Simulation summary

romarchite (SnO), +1.2% (001) biaxial strain / r2SCAN+D3(BJ) / strain normal to the (001) plane: -0.793 %
CrOBr, two-dimensional crystal, both in-plane lattice constants changed by +1.5% / DFT (r2SCAN) / net magnetic moment: 1.00 μB/atom
monoclinic In2GaAlAs4 (space group Cm, no. 8) / revPBE+D3(BJ) (remark: doubtful: it includes the strain energy of another functional's geometry) / formation energy: -0.17 eV/atom
monoclinic Sr2PbSnO6 (space group C2/m, no. 12) / DFT (PBEsol) / theoretical smallest direct gap: 0.900 eV
orthorhombic In2Ga2SeTe3 (space group Fmm2, no. 42), -1.2% (001) biaxial strain / DFT (PBE) / energy relative to the unstrained cell: 1.551 meV/atom / mean in-plane stress, positive in tension: -0.647 GPa
Pd4GeSi3 (space group R3) / DFT (PBE) (remark: doubtful: it includes the strain energy of another functional's geometry) / formation energy: -0.29 eV/atom
trigonal Mg2ZnO3 (space group P-3m1, no. 164), +0.8% uniaxial strain parallel to [0001] / GW (G0W0@PBE) / theoretical smallest direct gap: 5.248 eV
Sc2GaAlN4 (space group P3m1) / DFT (PBEsol) / volume: 12.5 Å³/atom
tetragonal Ca2AlNbO6 (space group P4/mmm, no. 123) / DFT (PBEsol) (remark: doubtful) / mean electron effective mass: 0.39 m_e
orthorhombic VSnO4 (space group Cmmm, no. 65), strained +3.6% in shear between [100] and [001] / PBE+U / largest spin moment on one atom: 1.032 μB
trigonal Sb2AlP2As (space group P3m1, no. 156) / optB88-vdW (remark: doubtful: it relaxed to a cell whose proportions differ from the given one's by over 8%) / formation energy: -0.01 eV/atom
trigonal HfAsI (space group P3m1, no. 156) / PET-OMAD-S+D3(BJ) (machine-learned potential) / elastic constant C44: 20.05 GPa
tetragonal In2GaAl3P6 (space group P-4m2, no. 115) / HSE06@PBE / theoretical band gap: 2.25 eV
Zr2WTiSe8, two-dimensional crystal / WC / work function: 5.04 eV
trigonal CoRuNi (space group P3m1, no. 156) / DFT (PBEsol) / density of states within about 0.4 eV of the Fermi level: 1.383 states/eV per atom / largest spin moment on one atom: 1.466 μB
trigonal Ru3Ni5Ge2Si2 (space group P3m1, no. 156) / PET-OMat-S (machine-learned potential) / bulk modulus: 204 GPa
Ge4HfSnO8 (space group P2/m) / MACE-MPA-0 (machine-learned potential) (remark: doubtful: it relaxed to a cell whose proportions differ from the given one's by over 8%; without LO-TO splitting) / highest zone-center phonon frequency: 648 cm-1
rhombohedral CrVO3 (space group R32, no. 155), -1% (0001) biaxial strain / MACE-MPA-0 (machine-learned potential) / volume: 10.4 Å³/atom
trigonal Ti2C (space group R-3m, no. 166) / DFT (PBE) / volume: 13.2 Å³/atom
monoclinic Cd5S4Se (space group Cm, no. 8) / MACE-MPA-0 (machine-learned potential) / volume: 27.0 Å³/atom
MoSeTe, sheet, +3.6% biaxial strain in its plane / DFT-LDA / electron affinity: 4.59 eV
trigonal InGaAs2 (space group P3m1, no. 156), -1.5% (11-20) biaxial strain / DFT (PBE) / volume: 26.2 Å³/atom
strontiofluorite (SrF2) / PBE+D3(BJ) / theoretical band gap: 6.87 eV
cubic In (space group I-43d, no. 220), -1% (001) biaxial strain / PET-OMAD-S (machine-learned potential) / energy relative to the unstrained cell: 0.532 meV/atom / mean in-plane stress, positive in tension: -0.438 GPa